Task: estimate the transition-state theory on HSE06-D3(BJ)//r2SCAN+rVV10 result for the reaction OctSH → C8H17S* + H* (by S-H scission; OctSH = 1-octanethiol) on amorphous Al2O3 with 7.2 OH per nm² (2.22 nm² cell, gas at 10 Pa) (remark: r2SCAN+rVV10 missed its lab check on sticking probabilities; one patch of a glass that a learned potential made; the product can fall back, so it assumes a further step that takes 1 s; the slab has a lower form; with estimated vibrations).
Answer: log10 of the site-normalised net rate (s⁻¹) at 150 °C, parallel reactions not considered -6.8, log10 of the site-normalised net rate (s⁻¹) at 250 °C, parallel reactions not considered -8.3, log10 of the site-normalised net rate (s⁻¹) at 350 °C, parallel reactions not considered -9.6 and log10 of the site-normalised net rate (s⁻¹) at 450 °C, parallel reactions not considered -10.5

Q: What does RPBE//r2SCAN+rVV10 give for the reaction NH2* + H* → NH3(g) (recombinative desorption) at two neighbouring top atoms (Ga-NH2 and Ga-H) on otherwise H-covered GaN(0001), strained by +1.5% in its plane (H on three top atoms in four, 1.08 nm² cell) (remark: r2SCAN+rVV10 missed its lab check on barriers)?
A: The activation energy barrier (E_a) is 1.19 eV, the reverse activation energy from the adsorbed products is 0.55 eV and the maximum uphill energy along the full pathway through desorption, from any state to any later one is 1.84 eV.

Q: What does r2SCAN+rVV10 give for polar orthorhombic (Pca21) ZrO2 with Al on 6.25% of the cation sites and compensating vacancies on 1.56% of the O sites (stress-free, one quasi-random Zr30Al2O63 cell, uniform polarization reversal with oxygen crossing the cation planes, through Pbcm) (remark: not checked against measurements)?
A: The transition-state energy for polarization switching, relative to the initial polar state is 126.6 meV per formula unit, the energy of the switched state relative to the initial state, with the dopant sites unchanged is 15.7 meV per formula unit and the P_sp (half the switching charge along c) is 73.8 μC/cm2.

Q: What does DFT (r2SCAN) give for interstitial Hf in hexagonal La2O3 (space group P-3m1) (in the lowest form on its migration path) (remark: not checked against measurements)?
A: The defect relaxation volume in charge state +4 at E_F = E_VBM is 40.8 Å³ and the defect relaxation volume in charge state +4 at E_F = E_CBM is 42.0 Å³.

Task: estimate the transition-state theory on r2SCAN+rVV10 result for one H2 molecule in borosilicate glass with four B to 15 Si (modelled as Si30B8O72) (at one cell's bottleneck, in a ring of 6 Si, 2 B and 8 O atoms, centred 2.05 Å from the nearest atom of the undisturbed glass, closest contact H to O 2.11 Å) (remark: not checked against measurements; the glass is a bond-switching model; uncertain by an order of magnitude or more; a real film may be far more permeable).
Answer: log_10 of the 25 °C dilute-gas permeability through that cell, expressed in mol s⁻¹ m⁻¹ Pa⁻¹ -21.1, log_10 of the 200 °C dilute-gas permeability through that cell, expressed in mol s⁻¹ m⁻¹ Pa⁻¹ -18.0, log_10 of the 400 °C dilute-gas permeability through that cell, expressed in mol s⁻¹ m⁻¹ Pa⁻¹ -16.4 and log_10 of the 900 °C dilute-gas permeability through that cell, expressed in mol s⁻¹ m⁻¹ Pa⁻¹ -14.7

Task: estimate the LAK on r2SCAN geometries result for an O atom (bonded to 2 In and 2 Zn; 2.56 Å from the defect) at an O vacancy (charge +2; the missing O was bonded to 1 In and 3 Zn; nearest metals Zn at 1.9 Å, In at 2.6 Å, Zn at 2.7 Å, Zn at 2.7 Å and Zn at 3.1 Å) in amorphous oxide of In and Zn in the atomic ratio 1:3 (remark: such values missed their lab check; a learned potential made the glass; the sign means little, as η is near 1).
Answer: ¹⁷O C_Q -2.38 MHz

Task: estimate the DFT (r2SCAN) result for chlorine incorporated on the oxygen sublattice in rhombohedral BaTiO3.
Answer: net atomic charge of Cl from Bader analysis, defect charge state +1 -0.72 e

Q: What does transition-state theory on r2SCAN+rVV10 give for the reaction Si-H* + MoOCl4 → Si-MoOCl3* + HCl on fully H-covered 4H-SiC(0001) with one adatom on each top Si site (lateral cell area 0.98 nm², under 10 Pa of gas) (remark: this method missed its lab check on sticking probabilities; a lower path may exist; a spin crossing wasn't calculated; a structure isn't fully relaxed; an electron probably moves on adsorption; on the hexagonally stacked one of this polytype's two terraces; the product isn't quite the equation's; with estimated vibrations)?
A: The log10 of the site-normalised net rate (s⁻¹) at 150 °C, parallel reactions not considered is -28.0, the log10 of the site-normalised net rate (s⁻¹) at 250 °C, parallel reactions not considered is -22.9, the log10 of the site-normalised net rate (s⁻¹) at 350 °C, parallel reactions not considered is -19.3 and the log10 of the site-normalised net rate (s⁻¹) at 450 °C, parallel reactions not considered is -16.8.

Q: What does r2SCAN+rVV10 give for the reaction GaCl3(g) → GaCl2* + Cl* (dissociative adsorption) at the two atoms of the upper terrace's last dimer (bare Si and bare Si) on otherwise H-terminated Si(001)-(2×1) with rebonded SB steps (lateral cell area of 4.73 nm²) (remark: not checked against measurements)?
A: The energy of adsorption before reaction, with negative values for bound states is -1.67 eV and the ΔE_rxn from the separated reactants to the product is -2.75 eV.

Q: What does harmonic transition-state theory on RPBE//rev-vdW-DF2 give for CCCCC* → CCCC* + C* on Mo(110)?
A: The log10 of the forward rate constant in s⁻¹ at 200 °C is 4.6, the log10 of the forward rate constant in s⁻¹ at 300 °C is 6.1, the log10 of the forward rate constant in s⁻¹ at 400 °C is 7.2 and the log10 of the site-normalized backward rate constant in s⁻¹ at unit coverages, 300 °C is 0.5.

Task: estimate the r2SCAN+rVV10 result for perovskite SrTiO3:Mg,Nb (1 Mg_Ti + 2 Nb_Ti per 8 f.u.) (minimum-energy configuration among those examined, symmetry P1, at zero applied stress) (remark: not checked against measurements; its symmetry isn't settled).
Answer: average distance from Ti to its bonded neighbors 1.951 Å, shortest Ti bond length 1.847 Å, effective coordination number of Ti 5.8, maximum deviation of titanium from its ideal crystallographic position 0.11 Å and maximum deviation of oxygen from its ideal crystallographic position 0.33 Å

Q: What does harmonic transition-state theory on RPBE//rev-vdW-DF2 give for cyclo[CH(SiI2)CHCHCHCH](ads) → cyclo[CH(SiI)CHCHCHCH](ads) + I(ads) over Si-terminated Mo3Si (110)?
A: The log10 of the forward rate constant in s⁻¹ at 200 °C is 10.1, the log10 of the forward rate constant in s⁻¹ at 300 °C is 10.5, the log10 of the forward rate constant in s⁻¹ at 400 °C is 10.8 and the log10 of the site-normalized backward rate constant in s⁻¹ at unit coverages, 300 °C is 10.7.

Q: What does LAK on r2SCAN geometries give for an O vacancy (charge +1; the missing O was bonded to 3 Ga; nearest metals Ga at 1.7 Å, Ga at 2.0 Å, Ga at 2.3 Å, Ga at 3.3 Å and Ga at 3.3 Å) in amorphous Ga2O3 (remark: not checked against measurements; a learned potential made the glass; this form is never the stable one in HSE06)?
A: The standard deviation of the full EPR spectrum due to In, Ga and H hyperfine splittings is 68.0 mT, the rms width of the whole ESR spectrum from In, Ga and H hyperfine coupling with the dominant nucleus omitted is 25.7 mT and the effective fraction of the ~180-atom cell over which the spin is delocalised (participation ratio) is 0.044.

Q: What does LAK on r2SCAN geometries give for an O atom (bonded to 2 In and 2 Ga at 1.92 to 2.39 Å) in amorphous mixed oxide of indium, gallium and zinc in the atomic proportions 4:2:3 (sample 4, generated by quenching, no defect introduced) (remark: such values missed their lab check; a learned potential made the glass)?
A: The ¹⁷O C_Q is 2.29 MHz.

Q: What does DFT (r2SCAN) give for wz-Al0.75Sc0.25N with O impurities on 6.25% of anion lattice sites, compensated by vacancies on 2.08% of cation lattice sites ((0001) film, +2% epitaxial strain, one Al35Sc12N45O3 SQS supercell) (remark: the same calculation in r2SCAN+rVV10 missed its lab check)?
A: The electromechanical coupling factor kt² is 21.4 %.

Q: What does RPBE//rev-vdW-DF2 give for the reaction Ru(tmm)* + O* → Ru(CH2C(CH)CH2)* + OH* on Ru(10-15) (tmm: trimethylenemethane) (remark: this method puts whole depositions too far uphill)?
A: The ΔE_rxn (species adsorbed separately) is 0.43 eV.

Task: estimate the HSE06 on r2SCAN geometries result for an In atom (with a share of the trapped electrons; neighbours O at 2.19, 2.25, 2.25, 2.28 and 2.31 Å; nearest metal Ga at 2.76 Å; 1.67 Å from the defect) at an O vacancy (charge 0; the missing O was bonded to 1 In, 2 Ga and 1 Zn; nearest metals Ga at 1.6 Å, In at 1.7 Å, Ga at 2.5 Å, Zn at 2.6 Å and In at 3.8 Å) in amorphous mixed oxide of indium, gallium and zinc in the atomic proportions 1:2:1 (remark: such values missed their lab check, which had only other elements; a learned potential made the glass).
Answer: ¹¹⁵In NQCC (C_Q) -164 MHz and electric field gradient asymmetry parameter 0.31

Task: estimate the r2SCAN+rVV10//rev-vdW-DF2 result for the reaction MoCl5* → MoCl4* + Cl* on Si-terminated tetragonal MoSi2(112) precovered with 7.3 H per nm² (1.24 nm² cell) (remark: the same calculation in rev-vdW-DF2 missed its lab check on clean surfaces' barriers; the layer rearranges into a higher form than its reference, and a lower one may exist; it may split as it lands; the surface itself rearranges).
Answer: activation barrier relative to the adsorbed reactant 0.79 eV

Task: estimate the r2SCAN-D4/SMD//B3LYP-D4 result for neutral aqueous hydrolysis of Si(OH)2F–OSi(OH)3 (a cluster mimicking SiO2) at the Si–O bond (associative reaction in pure water with 3 more waters included explicitly) (remark: this method missed its lab check).
Answer: ΔG of the product complex vs. separated reactants (25 °C) 7.5 kJ mol⁻¹

Task: estimate the HSE06 on r2SCAN geometries result for a Ga atom (bonded to 4 O; 3.52 Å from the defect) at an O vacancy holding one H (charge +1; as H on metal; the missing O was bonded to 3 In and 1 Zn; nearest metals Zn at 1.9 Å, In at 2.0 Å, In at 2.4 Å, In at 2.4 Å and Ga at 3.5 Å) in amorphous InGaZnO4 (remark: such values missed their lab check; a learned potential made the glass).
Answer: ⁷¹Ga QCC (C_Q) -10.5 MHz

Task: estimate the LAK on r2SCAN geometries result for an O atom (bonded to 3 In at 2.12 to 2.15 Å) in amorphous mixed oxide of indium, gallium and zinc in the atomic proportions 10:1:1 (sample 4, generated by quenching, no defect introduced) (remark: such values missed their lab check; a learned potential made the glass).
Answer: ¹⁷O C_Q 4.74 MHz

Task: estimate the RPBE result for pseudomorphic Re on bare cubic TaN(100) (remark: the same calculation in r2SCAN+rVV10 missed its lab check on wetting; includes a change of the substrate itself; a form with a torn or sheared substrate is lower; a soft, vacancy-free slab, unlike the real crystal; the slab's layers can slide, which moves energies by 0.2 eV).
Answer: energy per atom to add ML 3, referenced to strain-free bulk metal 0.27 eV

Task: estimate the PBE0-D3(BJ)//ωB97X-D3(BJ) result for dissociative electron attachment to gas-phase Fe(C4H6)(CO) producing Fe(C4H6)⁻ and CO (ligand: butadiene) (remark: not checked against measurements; a ground state's spin is unsure).
Answer: thermochemical reaction threshold ΔE(0 K) 1.17 eV

Q: What does r2SCAN+rVV10 with PBEsol's Born charges and ε∞ give for a perovskite superlattice with SrTiO3 and CaTiO3 layered parallel to the (001) plane (1 and 1 cation planes in turn, stress-free, space group Pmc21, pseudocubic axes a ≤ b, single domain at 0 K and fixed strain) (remark: this method missed its lab check; the cell is polar, so this may be a frozen ferroelectric's response; omits the quantum motion that keeps real SrTiO3 non-polar)?
A: The average total (electronic + ionic) dielectric constant is 200, the ε_⊥(ω = 0) normal to the layers is 358, the static relative permittivity along the a axis is 121, the static relative permittivity along the b axis is 121 and the static k value in the c direction is 358.